{"compound": "orthorhombic EuCuIn4(010) slab", "space_group": "Cmcm, orthorhombic", "system": "terminated by a half layer of In over In", "method": "r2SCAN", "avg. surface energy γ_s [J m-2]": 0.71, "directionally averaged mean tensile surface stress f [N/m]": 0.9}
{"compound": "tetragonal SrMnGe(001) slab", "space_group": "P4/nmm, tetragonal", "system": "terminated by Sr over Ge, from the bulk band edges", "method": "HSE06", "E_vac − E_CBM [eV]": 1.73}